Calculated properties

Q: What does DFT (r2SCAN) give for the Σ41 (540)[001] symmetric tilt grain boundary in fcc Ir?
A: The shortest Ir-Ir distance is 2.39 Å.